| Compound | Symmetry | System | Theory | Remark | Result |
|---|---|---|---|---|---|
| (0001)-oriented hexagonal-diamond germanium surface | - | H-terminated 16.7 Å slab | RPBE | - | γ (relative to bulk and molecular H2) 0.289 J/m² |
| zirconium monochloride | R-3m | 2D form, 2-layer | PBE+D3(BJ) | - | mean nearest-neighbor separation 2.628 Å; vertical distance between the top and bottom atoms 14.74 Å; mean interlayer spacing ⟨d⟩ 8.873 Å |
| (010)-oriented ordered Hf0.5Zr0.5H2 surface | C2/m | slab thickness = 7.0 Å | r2SCAN+rVV10 | - | work function Φ 3.03 eV |
| molybdenum mononitride | P31c | O_N (site 2 of 2), 1/16 substitution | r2SCAN | - | DOS near EF (about ±0.4 eV) 0.337 states/eV per atom |
| SSeW | R3m | neutral V_S, 36-atom cell, chemical potentials of the pure elements | PET-OMat-S+D3(BJ) (machine-learned potential) | - | E_form 3.71 eV |
| Cd2Zn4S3Te3 | Cm | - | PBE0@PBE | - | computed max. energy gap near EF 2.179 eV; computed gap between the highest occupied and lowest unoccupied levels 2.179 eV |
| (110)-oriented GeNiPtSi surface | Pmc2_1 | slab thickness = 9.1 Å | PBEsol | - | computed E_gap 0.00 eV |
| ordered Mg0.375Zn0.625O | Pm | Cu_Mg (site 2 of 3), 1/6 substitution | PBEsol | - | substitution energy E_sub 5.10 eV |
| Bi3GeScTe7 | P3m1 | neutral V_Bi (site 2 of 3), 36 atoms per supercell | LDA | doubtful: the moment doesn't fit the electron count, so bands are partly filled on this k-mesh | net μ_spin per cell 0.763 μ_B; maximum local spin moment 0.154 μ_B |
| (100)-oriented Co2NiSi6 surface | I4/mmm | slab thickness = 7.5 Å | PW91 | - | work function Φ 5.05 eV |
| Ge2S5SbSc | P3m1 | - | rVV10 | - | computed E_gap 0.83 eV |
| CdSnF6 | R-3 | Ga substituting for Cd, 1 in 4 | PBEsol | doubtful | unit cell dimension c 14.64 Å; average distance from the impurity site to the 6 nearest atoms 1.946 Å |